Pb4SnSe5 (R-3m) | BLYP (remark: doubtful: it includes the strain energy of another functional's geometry) | E_form: -0.51 eV/atom
MgCuIn4S8 (F-43m) | PET-MAD-S 1.6 (machine-learned potential) | E_form: -0.83 eV/atom
ordered ScAl0.5In0.5O3 (R3, no. 146) | MACE-MPA-0 (machine-learned potential) | E_form: -3.01 eV/atom
WMoN (R3m, no. 160) | MACE-MPA-0 (machine-learned potential) | E_form: -0.15 eV/atom
Ga3Al2As5 (Cm) | DFT (PBE) | E_form: -0.42 eV/atom
WSnS4 (Pmma, no. 51) | r2SCAN meta-GGA (remark: doubtful: it includes the strain energy of another functional's geometry) | E_form: -0.34 eV/atom
chromium monoboride (Cmcm, no. 63) | rev-vdW-DF2 (remark: doubtful: it includes the strain energy of another functional's geometry) | E_form: -0.52 eV/atom; vs experiment: formation enthalpy = -75.4 kJ/mol (orthorhombic)
GeSi3 (R3m) | DFT (PBEsol) (remark: doubtful: it includes the strain energy of another functional's geometry) | E_form: 0.01 eV/atom
BiInSb2Te6 (Cm, no. 8), two-dimensional structure, 1L | PBE+D3(BJ) | E_form: -0.09 eV/atom
Sn2Si3GeC4 (P3m1) | SevenNet-0 (machine-learned potential) | E_form: 0.25 eV/atom
ordered Cd0.5Zn0.5Cl2 (C2/m, no. 12) | DFT-LDA (remark: doubtful: it includes the strain energy of another functional's geometry) | E_form: -1.25 eV/atom
GeC2O6 (C222, no. 21) | MACE-MPA-0 (machine-learned potential) | E_form: -1.07 eV/atom
ordered CdTe0.25Se0.5S0.25 (P-42m, no. 111) | DFT (PBEsol) | E_form: -0.52 eV/atom
villiaumite (sodium fluoride) | DFT (PBE) (remark: doubtful: it includes the strain energy of another functional's geometry) | E_form: -2.69 eV/atom; vs experiment: formation enthalpy = -576.5 kJ/mol, or -2.988 eV/atom (rocksalt, 298 K)
Mo12CoPtAl2 (Fm-3, no. 202) | MACE-MPA-0 (machine-learned potential) | E_form: -0.11 eV/atom
Y3ScB8 (P6/mmm) | r2SCAN meta-GGA | E_form: -0.69 eV/atom
Ti12BCSi4 (P-62m) | DFT-LDA (remark: doubtful: it includes the strain energy of another functional's geometry) | E_form: -0.72 eV/atom
GaAl2As2Sb (P3m1, no. 156) | DFT-LDA (remark: doubtful: it includes the strain energy of another functional's geometry) | E_form: -0.29 eV/atom
Si2GeN4 (Imma, no. 74) | DFT (PBEsol) | E_form: -0.77 eV/atom
ordered Zn0.75Hg0.25S (P-43m, no. 215) | DFT (PBEsol) | E_form: -0.64 eV/atom
zirconium ditelluride (P-3m1, no. 164), two-dimensional structure, 1L | rSCAN (remark: doubtful: it includes the strain energy of another functional's geometry) | E_form: -1.02 eV/atom
ordered AgIn0.5Ga0.5Se2 (I-4, no. 82) | SevenNet-0 (machine-learned potential) | E_form: -0.45 eV/atom
bismuth phosphate (Cmcm, no. 63) | DFT (PBEsol) | E_form: -2.04 eV/atom; vs experiment: BiPO4 (monoclinic, P21/c): formation enthalpy = -2.026 eV/atom
In5GaP6 (P3m1, no. 156) | DFT (PBE) | E_form: -0.25 eV/atom